Calculated properties

Compound, Symmetry, Functional, Result
Pt2VGa, P4/mmm, DFT-r2SCAN, electronic density of states N(EF) with SO coupling 0.35 per eV per atom
Sr2AuIn5, Cmcm, DFT-r2SCAN, electronic density of states N(EF) with SO coupling 0.36 per eV per atom
ordered NbW1.5Mo0.5, Cmmm, DFT-r2SCAN, electronic density of states N(EF) with SO coupling 0.42 per eV per atom
Zr3SbS8, R-3m, r2SCAN+rVV10, electronic density of states N(EF) with SO coupling 0.15 per eV per atom
La3RhPt8, R-3m, DFT-r2SCAN, electronic density of states N(EF) with SO coupling 0.76 per eV per atom; atomization energy per atom with SOC 5.78 eV/atom
Sc5MgIr6, Immm, DFT-r2SCAN, electronic density of states N(EF) with SO coupling 0.26 per eV per atom; atomization energy per atom with SOC 6.01 eV/atom
Tl3Ce2CrSe6, C2/m, r2SCAN+rVV10, electronic density of states N(EF) with SO coupling 0.51 per eV per atom
NTe2O7, Pnma, r2SCAN+rVV10, electronic density of states N(EF) with SO coupling 0.21 per eV per atom
ThPd6Pb, P4/mmm, DFT-r2SCAN, electronic density of states N(EF) with SO coupling 0.19 per eV per atom
Sc2WB6, P6/mmm, DFT-r2SCAN, electronic density of states N(EF) with SO coupling 0.11 per eV per atom; atomization energy per atom with SOC 6.67 eV/atom
Ni2SnSe3, R-3m, r2SCAN+rVV10, electronic density of states N(EF) with SO coupling 0.42 per eV per atom
Mg4Pt3Ag, R-3m, DFT-r2SCAN, electronic density of states N(EF) with SO coupling 0.33 per eV per atom
Ni3PtSi4, P21/m, DFT-r2SCAN, electronic density of states N(EF) with SO coupling 0.27 per eV per atom; atomization energy per atom with SOC 5.20 eV/atom
Y8Si3PTe4, R-3m, r2SCAN+rVV10, electronic density of states N(EF) with SO coupling 0.18 per eV per atom
AgMgIn2Te4, Fmm2, r2SCAN+rVV10, electronic density of states N(EF) with SO coupling 0.18 per eV per atom
HfTi3Mn4, P4/mmm, DFT-r2SCAN, electronic density of states N(EF) with SO coupling 1.15 per eV per atom; atomization energy per atom with SOC 4.19 eV/atom